Calculated properties

Within r²SCAN+SOC, the (001) surface of Zr4TaN4 (I4/m) (4.6 Å film) is found to have a calculated E_gap of 0.0 eV.
The (100) surface of TlInF3 (I4/mmm) (4.3 Å film) was studied in HSE06, where its calculated E_gap equals 4.5 eV.
Within HSE06, the (100) surface of RhBaGe3 (#107) (4.5-Å-thick slab) is found to have a calculated E_gap of 0.0 eV.
Within HISS, Fe4ZrSi2 (#136) is found to have a calculated E_gap of 0.0 eV.
Within rVV10, an isolated sheet of Ga3In3SeTe5 (#8) (layer number N = 1) is found to have a calculated E_gap of 1.2 eV.
Within HSE06, the (110) surface of Al2Pd (#225) (18.7-Å-thick slab) is found to have a calculated E_gap of 0.0 eV.
Pb4Ca2TeSe3S2 (#25) was studied in HSE06, where its calculated E_gap equals 1.3 eV.
Within PBEsol, the (100) surface of NiTi4Ge3 (#140) (9.7-Å-thick slab) is found to have a calculated E_gap of 0.0 eV.
Fe2TiZr (#123) was studied in PBEsol, where its calculated E_gap equals 0.0 eV.
Within MS0, the (001) surface of Ir4LaB4 (#86) (5.9-Å-thick slab) is found to have a calculated E_gap of 0.0 eV.
A thin (001)-oriented layer of Al8RhIr2 (≈11-Å-thick layer with the outermost Al substituted by Ti, indices in the ordered crystal's lattice basis) was studied in HSE06, where its calculated E_gap equals 0.0 eV.
Within PBEsol, the (10-11) surface of CoCu6 (R-3m) (10.8 Å film) is found to have a calculated E_gap of 0.0 eV.